formula & space group & case & method & remark & result \\
\hline
N vacancy near the interface of Si3N4 on polar GaN surfaces & - & 5.1 Å into the amorphous Si3N4 from interface 1, the Ga face, (0001), of GaN against Si3N4, at a site bonded to 3 Si & hybrid DFT (HSE06) & one site in one model; includes a wider rearrangement of the stack; this method missed its lab check & transition level above valence band of amorphous Si3N4 (0/-1) 2.47 eV; transition level below conduction band of amorphous Si3N4 (0/-1) 1.97 eV \\
gaseous TiCl3(StBu) & - & name: (tert-butanethiolato)trichlorotitanium & ωB97M-V without VV10//ωB97X-D3(BJ) & - & dipole moment 3.18 D \\
α-quartz silica & P3_221 & Si-site B paired with the Na interstitial (B_Si–Na_i), charge +1, C1 symmetry & HSE06 at r2SCAN's lattice & - & mean distance from B to 3 O neighbours (for the defect's B) 1.364 Å \\
porous organosilica glass (SiCOH) with Me/Si = 2/3 (simulation cell: Si27C18O45H54) & - & one triplet O2 molecule, at one cell's bottleneck, centred 2.79 Å from the nearest atom of the undisturbed glass, closest contact O to H 2.81 Å & PBE0-D3(BJ) on r2SCAN+rVV10 geometries & not checked against measurements; the glass is a bond-switching model; the search can miss sites where the gas takes an electron or reacts; the top is approximate, as no saddle converged & barrier to permeation (highest point of the easiest path through the glass, relative to the free gas) -0.12 eV; barrier to diffusion (highest point of the easiest path through the glass, relative to the lowest site) 0.06 eV \\
gas-phase ion-pair dissociation e⁻ + TaH2Cl3 → TaHCl3⁺ + H⁻ + e⁻ & - & - & CCSD(T)//ωB97X-D3(BJ) & not checked against measurements & thermochemical threshold energy at 0 K 9.19 eV \\
polar orthorhombic (Pca21) ZrO2 with Ba on 3.12% of the cation sites and compensating vacancies on 1.56% of the O sites & - & (001) film at -2% biaxial strain, one quasi-random Zr31BaO63 cell & DFT-PBEsol & not checked against measurements & calculated band gap (counting any defect levels) 3.73 eV \\
the gas-phase reaction Al(iPr-amd)(CH3)2 → Al(iPr-amd)(CH3) + CH3 & - & iPr-amd: N,N'-diisopropylacetamidinate & a collision-limit estimate on CCSD(T)//PBE0-D3(BJ) with Lindemann falloff & not checked against measurements & log10 of an upper bound on the rate constant in s⁻¹ (300 °C, in 100 Pa of N2) -14.4 \\
amorphous Al2O3 with an unpassivated surface & - & reaction Al(acac)* + Hacac(g) → Al(acac)2* + H* (on O) at a top Al atom (originally bonded to 3 O), 1.11 nm² cell & r2SCAN+rVV10 & not checked against measurements; a state may be metastable; one patch of a glass that a learned potential made & reaction energy of the ligand's uptake -2.10 eV \\
gas-phase ion-pair formation e⁻ + HfCp2(OH)2 → HfCp(OH)2⁺ + Cp⁻ + e⁻ & - & - & PBE0-D3(BJ)//ωB97X-D3(BJ) & not checked against measurements & thermochemical threshold energy at 0 K 7.71 eV \\
ionizing electron–GaF(OH)2 collision in the gas phase that yields the GaF(OH) cation, a neutral OH fragment and 2 free electrons & - & - & B2GP-PLYP-D3(BJ)//ωB97X-D3(BJ) & not checked against measurements & thermochemical threshold energy at 0 K 12.76 eV \\
gas-phase dissociative electron attachment e⁻ + SiEt4 → SiEt3 + C2H5⁻ & - & - & r2SCAN-D4//ωB97X-D3(BJ) & not checked against measurements & thermochemical threshold energy at 0 K 3.84 eV \\
pristine TiN(100) & - & reaction WF6 → WF5* + F*, 1.16 nm² cell, gas at 10 Pa & transition-state theory on r2SCAN+rVV10 & this method missed its lab check on sticking probabilities; the path was followed in a higher electronic state & Arrhenius activation energy of the reaction from the adsorbed state (250 °C) 0.53 eV; log10 of the prefactor of the reaction from the adsorbed state in s⁻¹ (250 °C) 13.1; log10 of the rate constant of the reaction from the adsorbed state in s⁻¹ (250 °C) 8.0; log10 of the reverse rate constant in s⁻¹ (250 °C) -5.9; log10 of the reaction probability per collision (250 °C) 0.0 \\